DFT results

Within HSE06, Ca2P2Se6 in P21/c is found to have a theoretical direct gap Eg^dir of 3.19 eV.